DFT results

| Formula | Symmetry | Case | Functional | Remark | Result |
|---|---|---|---|---|---|
| Ga4Hg11P4Cl16 | C2/m | -1% uniaxial strain along [001] | DFT (LDA) | doubtful | harmonic average of the effective mass of holes over crystal directions 7.212 m_0 |
| B2NAs | P-6m2 | on the lattice of B2NP | r²SCAN+rVV10 | - | harmonic average of the effective mass of holes over crystal directions 0.060 m_0 |
| SnPtS4 | P2/m | - | DFT (LDA) | - | harmonic average of the effective mass of holes over crystal directions 0.467 m_0 |
| GaN | - | 2D sheet | DFT-PBEsol | - | harmonic average of the effective mass of holes over crystal directions 1.192 m_0 |
| Zn2SnGeO6 | C2/m | +2% uniaxial strain along [001], other dimensions held | DFT (r2SCAN) | doubtful | harmonic average of the effective mass of holes over crystal directions 1.422 m_0 |
| BaCaF4 | R-3m | - | DFT-PBE | - | harmonic average of the effective mass of holes over crystal directions 3.707 m_0 |
| SnSe2 | Ibam | - | r²SCAN+D3(BJ) | - | harmonic average of the effective mass of holes over crystal directions 0.552 m_0 |
| HfBi2PbO6 | Pmm2 | - | TPSS | - | harmonic average of the effective mass of holes over crystal directions 1.139 m_0 |
| YScN2 | P4/mmm | - | vdW-DF2 | doubtful: the gap is so narrow that the bands may be inverted | harmonic average of the effective mass of holes over crystal directions 0.362 m_0 |
| NbPb2ScO6 | Pmm2 | -3% biaxial strain in the (010) plane | DFT-PBE | - | harmonic average of the effective mass of holes over crystal directions 0.446 m_0 |
| CsH2SbO4 | P21 | -1.5% biaxial strain in the (001) plane | revPBE | doubtful | harmonic average of the effective mass of holes over crystal directions 8.751 m_0 |
| Nb2SrBa3O9 | P63/mmc | at 4 GPa | revPBE | - | harmonic average of the effective mass of holes over crystal directions 2.554 m_0 |
| Hf2LaKO6 | Amm2 | at 2 GPa | DFT-PBEsol | - | harmonic average of the effective mass of holes over crystal directions 1.305 m_0 |
| spinel Zr3N4 | - | - | DFT-PBE | doubtful | harmonic average of the effective mass of holes over crystal directions 0.651 m_0 |
| NaSbO3 | R3c | - | DFT-PBE | - | harmonic average of the effective mass of holes over crystal directions 2.951 m_0 |
| Al5P2As3 | R3m | -1% biaxial strain in the (0001) plane | PBE+D3(BJ) | - | harmonic average of the effective mass of holes over crystal directions 0.300 m_0; strain energy Es 2.425 meV per atom; ⟨σ∥⟩ (tension positive) -1.803 GPa |
| GeSiO4 | Pmn21 | +2.4% biaxial strain in the (001) plane | DFT-PBEsol | - | harmonic average of the effective mass of holes over crystal directions 1.394 m_0; strain energy Es 14.52 meV per atom; ⟨σ∥⟩ (tension positive) 11.20 GPa |
| Hf2TiS6 | - | sheet, on the lattice of Hf2ZrS6 | DFT-PBEsol | - | harmonic average of the effective mass of holes over crystal directions 0.215 m_0 |
| AlGaSb2 | Cm | -0.8% uniaxial strain along [001] | r²SCAN+rVV10 | - | harmonic average of the effective mass of holes over crystal directions 0.179 m_0 |
| zincblende AlP | - | - | GLLB-SC | - | harmonic average of the effective mass of holes over crystal directions 0.393 m_0 |
| PbO | - | 2D sheet | GLLB-SC | - | harmonic average of the effective mass of holes over crystal directions 1.691 m_0 |
| In3Ga2ScN6 | C2/m | +3% uniaxial strain along [001] | DFT (LDA) | - | harmonic average of the effective mass of holes over crystal directions 0.621 m_0 |
| MnSe | R-3m | -1% biaxial strain in the (11-20) plane | DFT-PBEsol | doubtful: the gap is so narrow that the bands may be inverted | harmonic average of the effective mass of holes over crystal directions 0.170 m_0 |
| KCsClI | R3m | - | DFT-PBE | doubtful | harmonic average of the effective mass of holes over crystal directions 1.692 m_0 |